Simulation summary

At the PET-OMat-S+D3(BJ) (machine-learned potential) level, Sb substituting for Te in Ga4TeSeS2 (P3m1) (1 in 4) shows a ΔE_sub of 0.94 eV.
At the DFT-PBEsol level, Ta3NbO10 (P1) shows a calculated density of 7.883 g/cm^3, a mean nearest-neighbour distance of 1.885 angstrom, an a of 4.872 angstrom, a cell length b of 5.529 angstrom, a lattice constant c of 6.851 angstrom and an average distance between Nb and its 6 nearest neighbours of 2.005 angstrom.